Simulation summary

Compound; Space group; System; Method; Remark; Result
AuPtSr₄; P4/mmm, No. 123; -; DFT-PBEsol; without LO-TO splitting; highest-frequency Γ mode without LO–TO splitting 143 cm⁻¹
HfPd2Si; P63/mmc; -; LAK; -; mean atomic volume 16.8 Å³/atom
LiCsCl₂; P4/nmm, No. 129; -; PBEsol0; -; calculated minimum direct energy gap 7.202 eV
Al₂PAs; R3̄m, No. 166; +2.4% biaxial strain in the (0001) plane, other dimensions held; DFT-HSE06; -; calculated band gap E_g 0.00 eV
Mg4CdZnO6; P-3m1; -; DFT-PBEsol; -; "refractive index at a wavelength of 193 nm 2.031; absorption index k at 193 nm 0.541; zero-frequency electronic refractive index (directional average) 1.989; birefringence (n_e − n_o) 0.002"
HfBiCuS₄; Imma, No. 74; -; SOGGA11; -; calculated band gap E_g 0.40 eV
Cd₃SnSTe₃; Pm, No. 6; -; DFT-PBEsol; without LO-TO splitting; highest-frequency Γ mode without LO–TO splitting 189 cm⁻¹
CrTi₄; I4/m, No. 87; +3% biaxial strain in the (001) plane, other dimensions held; DFT-PBEsol; -; softest optical mode frequency at q = 0 (negative if unstable) 71.56 cm⁻¹
Sn₂ReZrS₈; C2/m, No. 12; -; DFT (LDA); -; mean atomic volume 21.8 Å³/atom
Hg₂Pb₃SSe₄; R3m, No. 160; on the lattice of Cd3Hg2SSe4; PET-OMAD-S (machine-learned potential); -; softest optical mode frequency at q = 0 (negative if unstable) -34.83 cm⁻¹
AlCuRh₂; P4/mmm, No. 123; -; DFT-r2SCAN; "doubtful: differences from other cells or methods may come from unequal k-meshes, smearings or other settings; without LO-TO splitting"; highest-frequency Γ mode without LO–TO splitting 312 cm⁻¹
CoK₂F₂Br₂; C2/m, No. 12; -; HISS; -; largest local magnetic moment (spin contribution) 2.648 Bohr magnetons
SnZrCa₂N₄; P2/m, No. 10; at 4 GPa; DFT-HSE06; -; calculated minimum direct energy gap 2.239 eV
InZn₂Ca; P4/mmm, No. 123; -; PET-OMAD-S (machine-learned potential); -; bulk modulus B 46 GPa
HgZn₂Se₂Te; Cm, No. 8; +2.25% shear strain between [100] and [010]; SOGGA; without LO-TO splitting; highest-frequency Γ mode without LO–TO splitting 212 cm⁻¹
Ga₂BaTe₄; Cccm, No. 66; -; DFT-PBEsol; -; mean atomic volume 33.9 Å³/atom
CaAg3Si2; Cmmm; -; DFT-PBEsol; -; bulk modulus B 88 GPa
ZrTiSi4; Amm2; -; DFT-r2SCAN; -; "N(E) within ~0.2 eV of E_F 0.211 states/eV per atom; intraband plasma frequency ω_p (isotropic average) 2.831 eV; ρ × λ (directional average) 31.77 10⁻¹⁶ Ω m²"
Rh4GaAlSn2; Pmmm; on the lattice of Co4GaAlSn2; DFT-PBEsol; -; N(E) within ~0.2 eV of E_F 0.703 states/eV per atom
CaBaPF; P4/nmm, No. 129; -; BEEF-vdW; -; "isotropic shear modulus μ (Hill approximation) 13.15 GPa; Young's modulus (Voigt–Reuss–Hill average) 34.92 GPa; C11 71.85 GPa; C12 12.38 GPa; C13 24.30 GPa"
RuTiTe; F4̄3m, No. 216; on the lattice of TiFeTe; QSGW; -; calculated band gap E_g 1.46 eV
YPd; Cmcm; -; rev-vdW-DF2; -; N(E) within ~0.2 eV of E_F 0.668 states/eV per atom
Sr8Co3Ru; Pm-3m; -; DFT-r2SCAN; doubtful; "C11 54.21 GPa; C12 9.67 GPa; C44 -0.32 GPa"
YLuPBiO8; I-4m2; -; TASK; -; calculated minimum direct energy gap 2.157 eV